First-principles data

monoclinic Hf2Zr4C3N3 [C2/m, #12], +1.2% biaxial strain in the (100) plane; DFT (PBE); distance from zirconium to the furthest atom in its first coordination sphere: 2.370 Å; ε⊥ (normal to the (100) plane): -0.616 %
orthorhombic zirconium tantalum cobalt silicide Zr2TaCo2Si3 [Cmc2_1, #36], -0.8% biaxial strain in the (001) plane; DFT (PBEsol); distance from zirconium to the furthest atom in its first coordination sphere: 3.398 Å; ε⊥ (normal to the (001) plane): 0.530 %
Hf3ZrO8 [Pmm2], +3% biaxial strain in the (010) plane; DFT (PBEsol); distance from zirconium to the furthest atom in its first coordination sphere: 2.093 Å; ε⊥ (normal to the (010) plane): -2.307 %
Zr2N2O [P1]; DFT (PBE); distance from zirconium to the furthest atom in its first coordination sphere: 2.523 Å
monoclinic ZrTi2GeO8 [P2, #3], +3% uniaxial strain along [010]; DFT (PBE); distance from zirconium to the furthest atom in its first coordination sphere: 2.125 Å; average strain perpendicular to the loading direction: -1.136 %
orthorhombic PZT 50/50 (Pb2ZrTiO6) [Pmm2, #25], +1.5% biaxial strain in the (010) plane; DFT (PBEsol); distance from zirconium to the furthest atom in its first coordination sphere: 2.360 Å; ε⊥ (normal to the (010) plane): -1.014 %
orthorhombic zirconium tantalum silicide ZrTaSi4 [F222, #22]; DFT (PBEsol); distance from zirconium to the furthest atom in its first coordination sphere: 3.282 Å
monoclinic ZrSn3S6Te2 [Cm, #8], +2.4% biaxial strain in the (001) plane; DFT (PBE); distance from zirconium to the furthest atom in its first coordination sphere: 2.594 Å; ε⊥ (normal to the (001) plane): -0.926 %
Hf2ZrTiO8 [Cmmm], +1.2% biaxial strain in the (010) plane; DFT (PBEsol); distance from zirconium to the furthest atom in its first coordination sphere: 2.127 Å; ε⊥ (normal to the (010) plane): -0.513 %
orthorhombic HfZr2GeO8 [Amm2, #38], at 6 GPa; r2SCAN meta-GGA; distance from zirconium to the furthest atom in its first coordination sphere: 2.049 Å; change in cell volume: -3.183 %
monoclinic hafnium zirconium titanium silicide HfZrTi2Si4 [Pm, #6], +1% biaxial strain in the (010) plane; DFT (PBEsol); distance from zirconium to the furthest atom in its first coordination sphere: 2.936 Å; ε⊥ (normal to the (010) plane): -0.752 %
orthorhombic hafnium zirconium nitride HfZrN [Cmmm, #65], at 16 GPa; DFT (PBEsol); distance from zirconium to the furthest atom in its first coordination sphere: 2.201 Å; change in cell volume: -6.753 %
HfZrO4 [Pc], -2.4% biaxial strain in the (001) plane; DFT (PBEsol); distance from zirconium to the furthest atom in its first coordination sphere: 2.208 Å; ε⊥ (normal to the (001) plane): 1.711 %
orthorhombic zirconium disilicide (ZrSi2) [Fddd, #70], -1.5% biaxial strain in the (001) plane; DFT (PBEsol); distance from zirconium to the furthest atom in its first coordination sphere: 2.910 Å; ε⊥ (normal to the (001) plane): 0.450 %
orthorhombic hafnium zirconium nitride HfZr3N4 [Cmmm, #65]; DFT (PBE); distance from zirconium to the furthest atom in its first coordination sphere: 2.327 Å
Hf2ZrCN2 [Imm2], +2% biaxial strain in the (001) plane; DFT-LDA; distance from zirconium to the furthest atom in its first coordination sphere: 2.317 Å; ε⊥ (normal to the (001) plane): -1.167 %